Compound  Case  Functional  Remark  Distance from Mn to its nearest bonded neighbor at the lowest-energy domain-wall site [Å]  Bader charge on Mn at the lowest-energy domain-wall site [e]  Magnetic moment of Mn (at its best place at the wall) [μB]  Shortest bond length of Mn in the energetically favored domain [Å]  net Bader charge of Mn in the lower-energy domain [e]  Magnetic moment of Mn (in its preferred domain) [μB]
Mn_Ti–V_O defect complex at the 180° (100) domain wall in tetragonal BaTiO₃  a, b matched to SrTiO₃, Q = 0 e, positions (0.5, 0.5, 0.5) and (0.5, 0.5, 0) relative to the paraelectric parent cell, defect density 1 per 65 Å² of wall  r2SCAN+rVV10  one structure has almost no gap  2.03  1.48  4.23  2.02  1.48  4.22